DFT results

HSE06 hybrid DFT predicts that W on Hf's site next to Y on Hf's site in monoclinic HfO2 (space group P21/c) (charge 0, spin 1/2, about C1 symmetry) has a total net spin on hafnium atoms of 0.03 electrons, a total net spin on oxygen atoms of 0.21 electrons, a total net spin on tungsten atoms of 0.76 electrons and a total net spin on yttrium atoms of 0.00 electrons.